Simulation summary

We ran r2SCAN+rVV10 on orthorhombic FeCoRb₂Se₄ (Fddd) and found that its average Rb Bader charge is 0.82 e, its average Co Bader charge is 0.69 e, its average Fe Bader charge is 0.94 e and its average Se Bader charge is -0.81 e.